First-principles data

We ran r²SCAN+D3(BJ) on ZrSnPt3Se10 in P3m1, No. 156 (at 1.5 gigapascals) (remark: without LO-TO splitting) and found that its highest phonon wavenumber at q = 0 (without LO–TO splitting) is 271 cm-1.